{"compound": "isolated system of one neutral germanium atom and one neutral molybdenum atom", "system": "lowest electronic state found, relative to the separate atoms", "method": "scalar-relativistic PBE0", "remark": "not checked against measurements", "interatomic potential at 2.2 Å [eV]": -1.452}
{"compound": "aqueous equilibrium [AsO2(HO2)2]⁻ + H2O2 + H2O ⇌ [As(HO2)3(OH)3]⁻", "system": "ligand, in any protonation state: peroxide", "method": "PBE0-D3(BJ)/SMD//B3LYP-D4 with no outer waters", "remark": "not checked against measurements, and ωB97M-V/SMD's mean absolute error on binding constants is 8.1 log units", "decimal logarithm of the equilibrium constant K at 25 °C": -3.7}
{"compound": "ZnInGaO4", "space_group": "R3m", "system": "Si on Zn's site", "method": "HSE06 hybrid DFT", "nearest-neighbor Si-O distance (charge state +2) [angstrom]": 1.66, "displacement of Si from the lattice site in charge state +2 [angstrom]": 0.07}
{"compound": "fluorinated m-ZrO₂(-111) with 18.0 F/nm²", "system": "reaction Zr* + F* + CH3OH(g) → Zr(OCH3)* + HF(g) at a top Zr atom (originally bonded to already come out onto the surface, 6.4 Å from its site, and has 6 F), in a rebuilt form of the surface, 1.33 nm² cell", "method": "HSE06-D3(BJ)//r2SCAN+rVV10", "remark": "not checked against measurements; includes a rearrangement of the surface; the surface has many rebuilt forms, and lower ones may exist; the surface is metastable, as it has a lower form", "ΔE_rxn for the ligand-uptake step [eV]": 0.30}